r2SCAN+rVV10 run on Si(111):H (1 H per top Si), etch step (*Si)3Si(CH3) + HCl(g) → (*Si)2SiCl(CH3) + *SiH (HCl breaking the Si-Si back bond), 1.15 nm² slab model finished: Si-Cl distance at the transition state (a bond that the reaction forms) = 3.05 Å, Si-H distance at the transition state (a bond that the reaction forms) = 1.70 Å, scissile Cl–H bond length in the transition structure = 2.01 Å, scissile Si–Si bond length in the transition-state geometry = 2.75 Å, lower bound for the imaginary wavenumber at the transition state = 395 1/cm
transition-state theory on r2SCAN+rVV10 run on a-SiO₂ with a low mass density, reaction Si-O + H2 → Si-H + H-O of one molecule with one Si-O bond, for one representative 1.61 Å Si–O bond, attacked Si coordinated by 4 O, leaving O by 2 Si, Si–O–Si angle 125° (remark: not checked against measurements; the glass is a bond-switching model; may be several orders of magnitude too high; leaves out any barrier to the bond's final parting; no tunnelling or back reaction) finished: log10(k/s⁻¹) at 25 °C, with the molecule already next to the bond = -33.8, lg r at 25 °C (reaction frequency r per bond in s⁻¹, gas uptake equilibrated at 1 bar) = -38.8
LAK on r2SCAN geometries run on GaN:Sn (P63mc, [Sn] = 2.7×10²¹ cm⁻³, 6.25% of N sites), non-SOC calculation, ordered array of neutral impurities, host at its undoped r2SCAN lattice constants (remark: not checked against measurements) finished: computed mean energy of the third-lowest minority-spin impurity band in the gap (above the valence band edge) = 2.68 eV, computed bottom of the third-lowest minority-spin impurity band in the gap (above the valence band edge) = 1.82 eV, computed top of the third-lowest minority-spin impurity band in the gap (above the valence band edge) = 3.36 eV, filling of the third-lowest minority-spin impurity band in the gap = 39 %, share on Sn of the third-lowest minority-spin impurity band in the gap = 37 %, share on Sn's neighbors of the third-lowest minority-spin impurity band in the gap = 28 %
LAK on r2SCAN geometries run on heavily Br-doped In₂O₃ (Ia-3) with 1.04% substitution on the O sublattice (4.8×10²⁰ cm⁻³), non-SOC calculation, ordered array of neutral impurities, host at its undoped r2SCAN lattice constants (remark: not checked against measurements) finished: EF − E_CBM = 0.810 eV
rev-vdW-DF2 run on W(CO)4 adsorbed on W(110) (remark: this method missed its lab check; a ligand is bound by another atom than usual) finished: reaction energy to form it from solid tungsten and gaseous CH₄, H₂O and H₂ = 3.44 eV
ωB97M-V/SMD//B3LYP-D4 run on intermediate of the TaO(OH)₂-OTaO(OH)₂ + HF reaction (Ta₂O₅ cluster model, Ta–O cleavage, in water), 1 further explicit water, etchant at 1 mol/L, a path on which the metal first binds the new group; at this point: with the bond whole and a new group other than water on the metal finished: WBI(Ta–O_leaving) = 0.72, partial charge on the central Ta from IAO population analysis = 2.03 e, IAO partial charge of the leaving oxygen atom = -0.82 e, new-bond Ta–F Wiberg index = 0.63
RPBE//rev-vdW-DF2 run on CHCF₂(ads) → CCF₂(ads) + H(ads) on the Ir(100) surface (remark: the saddle has no imaginary mode on a rigid slab) finished: barrier height from the adsorbed reactant to the transition state = 0.69 eV
HSE run on single O vacancy in the near-interface region of an amorphous SiO₂/(-201)-oriented β-Ga₂O₃ structure, within a-SiO₂, 3.0 Å beyond interface 1, first shell of 2 Si (remark: one site in one model; one charge is only metastable; not converged with the cell's size; this method missed its lab check; includes rebonding) finished: mass-weighted distortion ΔQ (+2/+1) = 18.5 amu^½ Å